First-principles data

MS2 gives BaSrZr2O6 [Cmmm, #65] (remark: doubtful: it includes the strain energy of another functional's geometry) a formation energy from the elements of -3.5 eV/atom.
MACE-MPA-0+D3(BJ) (machine-learned potential) predicts that LaSc2LuO6 [R3, #146] has a formation energy from the elements of -3.8 eV/atom.
MS2 gives IrPb [P6/mmm, #191] (remark: doubtful: it includes the strain energy of another functional's geometry) a formation energy from the elements of 0.3 eV/atom.
LDA gives GaScO3 [Cm, #8] (remark: doubtful: it includes the strain energy of another functional's geometry) a formation energy from the elements of -3.0 eV/atom.
PBE gives Pb6S5Se [C2/m, #12] (remark: doubtful: it includes the strain energy of another functional's geometry) a formation energy from the elements of -0.6 eV/atom.
PBE predicts that Au2ClBr [Amm2, #38] (remark: doubtful: it includes the strain energy of another functional's geometry) has a formation energy from the elements of 0.1 eV/atom.
r2SCAN gives NiPd [R-3m, #166] (remark: doubtful: it includes the strain energy of another functional's geometry) a formation energy from the elements of 0.1 eV/atom.
PBEsol predicts that Ta2NbC3 [P-3m1] has a formation energy from the elements of -0.7 eV/atom.
PBEsol predicts that Ba2PTaO6 [P4/mmm, #123] has a formation energy from the elements of -2.6 eV/atom.
LAK predicts that Hf2SeS [Imm2] (remark: doubtful: it includes the strain energy of another functional's geometry) has a formation energy from the elements of -1.3 eV/atom.
PBEsol predicts that NiY2O4 [I4/mmm, #139] (remark: doubtful) has a formation energy from the elements of -2.7 eV/atom.
PET-OMAD-S (machine-learned potential) predicts that ScInGaAlN4 [P1, #1] (67% unlike-species pairs, P1 ordering) has a formation energy from the elements of -0.9 eV/atom.